Simulation summary

β-Ga2O3 (C2/m), element: O; r2SCAN; avg. screening shift (O 1s): 1.89 eV